Calculations on BeF2 (P6222) with TPSS (remark: doubtful: it includes the strain energy of another functional's geometry) yield a structural energy difference relative to the P3121 form of -8.60 meV per atom.
Calculations on stishovite (SiO2) with BKS (force field) yield a structural energy difference relative to the P3121 form of -50.71 meV per atom.